Calculated properties

TaNbWMo (F-43m), +2.25% uniaxial strain along [001] by MS2 → atomic volume 16.7 Å³/atom